Ni₂Fe₂Co₂Pd (No. 6), Pm ordered phase, 42% dissimilar pairs
functional: HSEsol
remark: doubtful: it includes the strain energy of another functional's geometry
configurational energy relative to the ordered Pm structure containing 46% unlike pairs: -9.898 meV atom⁻¹

ZnAl₂SnN₄ (No. 6), Pm ordered phase, 62% dissimilar pairs
functional: r2SCAN
configurational energy relative to the ordered Pm structure containing 46% unlike pairs: 0.274 meV atom⁻¹

CdHgZn₂Te₄ (No. 39), Cm ordered phase, 62% dissimilar pairs
functional: CAM-B3LYP
remark: doubtful: it includes the strain energy of another functional's geometry
configurational energy relative to the ordered Pm structure containing 46% unlike pairs: -2.319 meV atom⁻¹

ScGaAl2N4 (P1)
functional: PBEsol
configurational energy relative to the ordered Pm structure containing 46% unlike pairs: -1.536 meV atom⁻¹